Task: estimate the DFT-r2SCAN result for monoclinic ordered Ge0.25Si0.75O2 (space group No. 12) ((010) biaxial strain, ε = +1%).
Answer: longest Ge bond length in the first coordination shell 1.917 Å and out-of-plane strain ε_⊥ for the (010) orientation -0.506 %

Q: What does DFT-r2SCAN give for Si3Ge5 (space group Pmm2) (-0.75% biaxial strain in the (100) plane)?
A: The longest Ge bond length in the first coordination shell is 2.436 Å and the out-of-plane strain ε_⊥ for the (100) orientation is 0.333 %.

Q: What does DFT-PBEsol give for orthorhombic Pd2Ca2Ge (space group No. 43) ((100) biaxial strain, ε = +1%)?
A: The longest Ge bond length in the first coordination shell is 2.517 Å and the out-of-plane strain ε_⊥ for the (100) orientation is -0.981 %.

Q: What does DFT-PBEsol give for orthorhombic Sn2CGe (space group No. 31) (at p = 2 GPa)?
A: The longest Ge bond length in the first coordination shell is 2.609 Å and the (V − V_0)/V_0 is -2.420 %.

Q: What does DFT-PBEsol give for monoclinic Sn2GeSi3N8 (space group No. 6) ((001) biaxial strain, ε = +1.5%)?
A: The longest Ge bond length in the first coordination shell is 1.831 Å.

Task: estimate the DFT-PBEsol result for orthorhombic FeGe2 (space group No. 69) ((001) biaxial strain, ε = +1%).
Answer: longest Ge bond length in the first coordination shell 3.146 Å and out-of-plane strain ε_⊥ for the (001) orientation -0.475 %

Q: What does DFT-PBEsol give for monoclinic ordered PtGe0.125Si0.875 (space group No. 6) (-2% uniaxial strain parallel to [001])?
A: The longest Ge bond length in the first coordination shell is 2.886 Å and the average transverse strain is 0.666 %.

Task: estimate the DFT-PBEsol result for GeSi9 (space group Cm) (+2% uniaxial strain along [010]).
Answer: longest Ge bond length in the first coordination shell 2.403 Å and average transverse strain -0.443 %